Simulation summary

## free-standing (112) slab of tetragonal (P42/nmc) ZrO2 with 5 cation layers, indexed with a = 3.6 Å, b = 3.6 Å, c = 5.2 Å, no adsorbates, symmetry imposed
one-shot HSE06 on r²SCAN+rVV10 orbitals and geometries results
remark: not checked against measurements; keeps its phase only while its symmetry is held; the k-mesh can miss a band edge
VBM depth below the mean vacuum level of the two faces: 6.35 eV
depth of the conduction band minimum below the vacuum level, averaged over both faces: 1.36 eV
theoretical band gap Eg (counting any surface states): 5.0 eV

## gaseous CF3CH2CH3, name: 1,1,1-trifluoropropane
ωB97X-D3(BJ) results
R_C–H: 1.091 Å
shortest C–C bond length: 1.510 Å
bond length r_max(C–C): 1.525 Å
R_C–F: 1.349 Å

## decomposition of surface-bound Mo((CH3)3CN)(N(CH3)2) to adsorbed Mo(N(CH3)2) and (CH3)3CN fragments on the molybdenum (111) surface
harmonic transition-state theory on rev-vdW-DF2 results
remark: this method missed its lab check on barriers
decadic logarithm of the forward rate coefficient in s⁻¹ at 200 °C: -0.4
decadic logarithm of the forward rate coefficient in s⁻¹ at 300 °C: 1.9
decadic logarithm of the forward rate coefficient in s⁻¹ at 400 °C: 3.5
log10 of the reverse rate constant in s⁻¹ at 300 °C, per site at unit coverages: 5.3

## reaction Co(NH2)2(g) + e⁻ → Co(NH2)(g) + NH2⁻(g)
CCSD(T)//ωB97X-D3(BJ) results
remark: not checked against measurements
thermochemical threshold at 0 K: 2.98 eV

## gaseous MoCpH(CO)⁺, doublet, cation of: carbonyl(cyclopentadienyl)hydridomolybdenum
ωB97X-D3(BJ) results
Hirshfeld charge on Mo: 0.67 e
Hirshfeld fragment charge of Cp: 0.32 e
q_Hirshfeld(terminal H on central Mo): -0.07 e
CO ligand charge (Hirshfeld): 0.08 e
Hirshfeld spin population on the Mo atom: 0.83
Hirshfeld spin population of the cyclopentadienyl (Cp) group: 0.06

## gas-phase reaction MoCl6 + NH3 → MoCl5(NH2) + HCl
PBE0-D3(BJ) results
remark: not checked against measurements
ΔrH(298 K): 0.0 kJ/mol
molar reaction entropy Δ_rS_m at 298 K and 1 bar: 18 J/(mol K)

## rutile TiO2, (001) film, 25% of the mismatch with WO2 accommodated elastically, space group I-4
DD-PBE0 on r²SCAN+rVV10 geometries results
remark: not checked against measurements; its symmetry isn't settled
theoretical band gap Eg: 3.1 eV

## added Au atom in a-Ta75Si25, inserted into the largest voids, then relaxed, average over sites
RPBE on r²SCAN geometries results
remark: the same calculation in r2SCAN missed its lab check; a learned potential made the glass; single hops understate the barrier to diffusion
migration barrier of the lowest-energy single hop, relative to its starting site: 0.73 eV
saddle-point energy of the lowest-barrier hop relative to bulk Au: 2.19 eV

## amorphous In2O3 (a-In2O3), O atom (bonded to 4 In; 3.48 Å from the defect) at an O vacancy holding one H (charge +1; as H on metal; the missing O was bonded to 4 In; nearest metals In at 2.0 Å, In at 2.1 Å, In at 2.4 Å, In at 2.4 Å and In at 3.7 Å)
r²SCAN results
remark: such values missed their lab check; a learned potential made the glass
¹⁷O NMR quadrupolar coupling parameter C_Q: 3.11 MHz
ηQ: 0.84

## amorphous phase of In-Ga-Zn-O with 1:3:2 cation stoichiometry, Zn atom (bonded to 4 O; 2.75 Å from the defect) at interstitial H (charge +1; as a hydroxyl; nearest metals Ga at 2.3 Å, Zn at 2.4 Å, Zn at 2.7 Å, Zn at 2.7 Å and Ga at 3.2 Å)
HSE06 on r²SCAN geometries results
remark: such values missed their lab check; a learned potential made the glass
⁶⁷Zn quadrupole coupling constant (C_Q): 45.4 MHz

## methylated amorphous SiO2 (a model of SiOCH), with 2.8 Si-CH3 and 1.4 OH per nm², inhibitor layer of 1,2,4-triazole (bound by triazole + OH* → C2H2N3* + H2O), 1.45 nm² cell
optB88-vdW//r²SCAN+rVV10 results
remark: r2SCAN+rVV10 missed its lab check on layers' densities and losses; another form might fill its gaps; one patch of a glass that a learned potential made; the slab may have a lower form; this layer may not form
saturation coverage θ_sat (filled until no sites remain or further molecules gain over 0.6 eV less than the first): 0.7 molecules per nm²

## amorphous InGaZnO4 (a-InGaZnO4), O atom (neighbours Ga at 1.83 Å (which has 4 O), Zn at 1.91 Å (3 O), In at 2.03 Å (3 O); 2.98 Å from the defect) at an O vacancy holding one H (charge 0; as H on metal; the missing O was bonded to 3 In and 1 Zn; nearest metals In at 2.1 Å, Zn at 2.3 Å, In at 2.5 Å, In at 2.8 Å and Ga at 3.0 Å)
HSE06 on r²SCAN geometries results
remark: a learned potential made the glass; this form is never the stable one in HSE06
l = 0 component of the spin population in the atom's PAW augmentation sphere: 0.005 electrons
p component of the local spin magnetization in the PAW sphere: 0.060 electrons